Computed values

formula & symmetry & case & theory & DOS within ~0.4 eV of E$_F$ [states/eV per atom] \\
\hline
tetragonal Ga$_8$CoLu$_2$ & No. 123 & Al$_{\mathrm{Ga}}$ defect (site 1 of 3), dopant: Al, 6.25% & DFT-r2SCAN & 0.301 \\